Simulation summary

(10-10)-oriented MgCuP surface (space group P-62m, #189), thickness t = 16.3 Å by PBEsol -> work function φ 3.22 eV
(110)-oriented Zr4PtAg surface (space group P4/mmm, #123), thickness t = 9.4 Å by MS-PBEl -> work function φ 3.59 eV
(001)-oriented ZrTa8Nb2 surface (space group C2/m, #12), thickness t = 14.3 Å by HSE06 -> work function φ 3.77 eV
SbSe (space group C2/m, #12), freestanding sheet, 2 layers thick by LDA -> work function φ 4.86 eV
(110)-oriented LaYAgAl surface (space group P4mm, #99), thickness t = 10.1 Å by rev-vdW-DF2 -> work function φ 3.30 eV
(110)-oriented LaY3In2 surface (space group Pmc2_1, #26), thickness t = 9.3 Å by HSE06 -> work function φ 3.47 eV
Ta4NbC5, slab model of the (001) surface, ≈9 Å thick, Ta → Ti substitution at the outermost Ta sites by HSE06 -> work function φ 3.89 eV
Ca2LaIr (space group Pnma), (100) surface, 11.3 Å film by PBEsol -> work function φ 2.94 eV
Zr2NiCu (space group P21/m), (100) surface, 9.9 Å film by PBEsol -> work function φ 3.98 eV
(010)-oriented TiSnSb surface (space group Fddd, #70), thickness t = 12.1 Å by PBEsol -> work function φ 4.02 eV
TiRhPtZn (space group I-4m2), (100) surface, 10.0 Å film by HISS -> work function φ 4.49 eV
Sn2S3Te, Bi-on-Sn substitution (Bi_{Sn}) (next to 4 S and 2 Te) in a sheet, 1 in every 12 substituted by HSE06 (remark: doubtful) -> work function φ 6.18 eV